rev-vdW-DF2 predicts that spinel Sn3N4 (remark: doubtful: the result may owe much to the strain of another method's geometry) has a calculated bandgap energy of 0.84 eV. As measured, it has a band gap of 1.6 eV (γ, spinel, direct, approximate).